Calculated properties

Pd₅TeY in P4/mmm, No. 123, V_Y× center, 28-atom cell / r2SCAN / average outward relaxation of the first-neighbor shell around the defect: -0.072 Å / displacement d_max of the most displaced host atom: 0.090 Å
MgAuCu2 in P4/mmm, neutral Au vacancy, 32-atom cell / r2SCAN / average outward relaxation of the first-neighbor shell around the defect: -0.026 Å / displacement d_max of the most displaced host atom: 0.139 Å
AuNaO₈S₂ in P2₁/c, No. 14, V_Na× center, 48-atom cell / r2SCAN / average outward relaxation of the first-neighbor shell around the defect: 0.043 Å / displacement d_max of the most displaced host atom: 0.169 Å
SrZn3Ga in I4mm, neutral Sr vacancy, 25-atom cell / r2SCAN / average outward relaxation of the first-neighbor shell around the defect: -0.044 Å / displacement d_max of the most displaced host atom: 0.359 Å
Cd10SSe5Te4 in P1, neutral Se vacancy (site 5 of 5), 40-atom cell / r2SCAN / average outward relaxation of the first-neighbor shell around the defect: -0.242 Å / displacement d_max of the most displaced host atom: 0.851 Å
GeV₆W in Amm2, No. 38, Ge_V× center (site 3 of 4), 32-atom cell / r2SCAN / average outward relaxation of the first-neighbor shell around the defect: 0.024 Å / displacement d_max of the most displaced host atom: 0.147 Å
Pt2NiCuAl2 in R3m, neutral Al vacancy (site 1 of 2), 24-atom cell / r2SCAN / average outward relaxation of the first-neighbor shell around the defect: -0.065 Å / displacement d_max of the most displaced host atom: 0.325 Å
ZrNbCAs in P-3m1, neutral As-on-C antisite (next to 6 Nb), 32-atom cell / r2SCAN / average outward relaxation of the first-neighbor shell around the defect: 0.216 Å / displacement d_max of the most displaced host atom: 0.221 Å
SnSi6CGe6 in P1, neutral Ge vacancy (site 6 of 6), 28-atom cell / r2SCAN / average outward relaxation of the first-neighbor shell around the defect: -0.408 Å / displacement d_max of the most displaced host atom: 1.337 Å
TaRu3Co2Al4 in Amm2, neutral Ru vacancy (next to 4 Al, 2 Co, 4 Ru and 4 Ta), 40-atom cell / PBEsol / average outward relaxation of the first-neighbor shell around the defect: -0.033 Å / displacement d_max of the most displaced host atom: 0.092 Å
CdPbSn₂Te₄ in P2/m, No. 10, V_Te× center (next to 1 Cd, 2 Pb and 3 Sn), 32-atom cell / r2SCAN / average outward relaxation of the first-neighbor shell around the defect: -0.072 Å / displacement d_max of the most displaced host atom: 0.452 Å
Rh₅Sn₇ in I4mm, No. 107, V_Rh× center (10-fold site), 36-atom cell / r2SCAN / average outward relaxation of the first-neighbor shell around the defect: -0.014 Å / displacement d_max of the most displaced host atom: 0.073 Å
HfO₆SiSn₂ in R3, No. 146, Hf_Si× center, 40-atom cell / rVV10 / average outward relaxation of the first-neighbor shell around the defect: 0.252 Å / displacement d_max of the most displaced host atom: 0.272 Å
CrHfN₃Ti in P3m1, No. 156, V_Hf× center, 24-atom cell / r2SCAN (remark: not the ground state) / average outward relaxation of the first-neighbor shell around the defect: 0.074 Å / displacement d_max of the most displaced host atom: 0.123 Å
Al₄Co₂CuRu in I4/mmm, No. 139, Cu_Ru× center, 32-atom cell / r2SCAN / average outward relaxation of the first-neighbor shell around the defect: 0.006 Å / displacement d_max of the most displaced host atom: 0.020 Å
Pb₅S₂Se₃ in C2/m, No. 12, V_Pb× center (next to 3 S and 3 Se), 30-atom cell / r2SCAN / average outward relaxation of the first-neighbor shell around the defect: 0.116 Å / displacement d_max of the most displaced host atom: 0.183 Å